Computed values

trigonal magnesium germanium nitride (MgGeN$_{2}$) (space group P3m1, No. 156), under biaxial strain of +0.5% in the (0001) plane
functional: PET-MAD-S 1.6 (machine-learned potential)
frequency of the lowest Γ-point optical mode (negative values denote imaginary frequencies): 173.4 cm⁻¹

rhombohedral scandium zinc indium oxide ScZnInO$_{4}$ (space group R3m, No. 160), -1.6% strain applied along the [11$\bar{2}$0] axis
functional: PBEsol
frequency of the lowest Γ-point optical mode (negative values denote imaginary frequencies): 78.84 cm⁻¹

trigonal scandium indium aluminum nitride ScInAlN$_{3}$ (space group P3m1, No. 156)
functional: PET-OMat-S (machine-learned potential)
frequency of the lowest Γ-point optical mode (negative values denote imaginary frequencies): 124.5 cm⁻¹

rock-salt scandium nitride, +1% strain applied along the [001] axis
functional: PBEsol
frequency of the lowest Γ-point optical mode (negative values denote imaginary frequencies): 268.8 cm⁻¹

WC-type molybdenum monocarbide
functional: LDA
frequency of the lowest Γ-point optical mode (negative values denote imaginary frequencies): 573.0 cm⁻¹

orthorhombic tin strontium zirconium oxide SnSrZr$_{2}$O$_{6}$ (space group Amm2, No. 38)
functional: MACE-MPA-0 (machine-learned potential)
frequency of the lowest Γ-point optical mode (negative values denote imaginary frequencies): -97.92 cm⁻¹

hexagonal indium scandium gallium oxide In$_{2}$ScGaO$_{6}$ (space group P$\bar{6}$m2, No. 187)
functional: MACE-MPA-0 (machine-learned potential)
frequency of the lowest Γ-point optical mode (negative values denote imaginary frequencies): 75.21 cm⁻¹

wurtzite SiGe (space group P6$_{3}$mc, No. 186)
functional: PBE
frequency of the lowest Γ-point optical mode (negative values denote imaginary frequencies): 74.41 cm⁻¹

B2 ScRu, +3% axial strain along [110] at fixed cross-section
functional: SevenNet-l3i5 (machine-learned potential)
frequency of the lowest Γ-point optical mode (negative values denote imaginary frequencies): 155.3 cm⁻¹

tetragonal lanthanum iron aluminum oxide LaFeAl$_{2}$O$_{6}$ (space group I$\bar{4}$2m, No. 121)
functional: PBEsol
remark: not the ground state
frequency of the lowest Γ-point optical mode (negative values denote imaginary frequencies): -226.2 cm⁻¹

pyrite-type magnesium ditelluride (space group Pa$\bar{3}$, No. 205), under biaxial strain of -1.5% in the (111) plane
functional: PBE
frequency of the lowest Γ-point optical mode (negative values denote imaginary frequencies): 55.35 cm⁻¹

wurtzite indium nitride (space group P6$_{3}$mc, No. 186), +0.75% strain applied along the [1$\bar{1}$00] axis
functional: GFN1-xTB (tight binding)
frequency of the lowest Γ-point optical mode (negative values denote imaginary frequencies): 67.70 cm⁻¹

TaNbVN3 (space group P-6)
functional: PET-OMat-S (machine-learned potential)
frequency of the lowest Γ-point optical mode (negative values denote imaginary frequencies): 165.4 cm⁻¹

CuAu-ordered Ga$_{2}$SbAs (space group P$\bar{4}$m2, No. 115), under biaxial strain of -1.6% in the (100) plane
functional: PBEsol
frequency of the lowest Γ-point optical mode (negative values denote imaginary frequencies): 55.12 cm⁻¹

purple plague (AuAl$_{2}$) (space group Fm$\bar{3}$m, No. 225)
functional: PET-OMat-S (machine-learned potential)
frequency of the lowest Γ-point optical mode (negative values denote imaginary frequencies): 203.3 cm⁻¹

rhombohedral CdZnAsI (space group R3m, No. 160)
functional: PBEsol+D3(BJ)
frequency of the lowest Γ-point optical mode (negative values denote imaginary frequencies): 37.10 cm⁻¹

orthorhombic GaInPSb (space group Pmm2, No. 25)
functional: PBEsol
frequency of the lowest Γ-point optical mode (negative values denote imaginary frequencies): 50.31 cm⁻¹

PtCoNi6 (space group P4/mmm)
functional: PET-OMat-S (machine-learned potential)
frequency of the lowest Γ-point optical mode (negative values denote imaginary frequencies): 114.9 cm⁻¹

zinc-blende ZnS (space group F-43m), -2.4% biaxial strain in the (001) plane
functional: PBE
frequency of the lowest Γ-point optical mode (negative values denote imaginary frequencies): 271.2 cm⁻¹

hexagonal intermetallic NbCu (space group P$\bar{6}$m2, No. 187)
functional: PET-OMat-S (machine-learned potential)
frequency of the lowest Γ-point optical mode (negative values denote imaginary frequencies): 113.2 cm⁻¹

tetragonal intermetallic Mo$_{2}$RuCu (space group P4mm, No. 99)
functional: PBEsol
frequency of the lowest Γ-point optical mode (negative values denote imaginary frequencies): 90.93 cm⁻¹

tetragonal Ge$_{2}$CO$_{2}$ (space group I$\bar{4}$m2, No. 119)
functional: SevenNet-l3i5+D3(BJ) (machine-learned potential)
remark: doubtful: it relaxed to a cell whose proportions differ from the given one's by over 8%
frequency of the lowest Γ-point optical mode (negative values denote imaginary frequencies): 144.5 cm⁻¹

perovskite potassium nickel trifluoride
functional: LDA+U
remark: not the ground state
frequency of the lowest Γ-point optical mode (negative values denote imaginary frequencies): 153.9 cm⁻¹

wurtzite aluminum arsenide (space group P6$_{3}$mc, No. 186)
functional: PET-OMat-S (machine-learned potential)
frequency of the lowest Γ-point optical mode (negative values denote imaginary frequencies): 73.11 cm⁻¹